First-principles data

crystal, system, theory, remark, adsorption energy before reaction (negative if bound) [eV], reaction energy (from the separated reactants to the product) [eV]
otherwise Br-covered Si(001)-2×1, "reaction Si2H6(g) → Si2H5* + H* (dissociative adsorption) at the two atoms of one dimer (bare Si and bare Si), 2.36 nm² cell", HSE06-D3(BJ)//r2SCAN+rVV10 with a ωB97M-V cluster correction, not checked against measurements, -0.73, -2.51